Calculations on BeHgS2 in Cm, No. 8 (+0.75% equibiaxial strain in (001)) with HLE17 yield a theoretical band gap of 1.84 eV.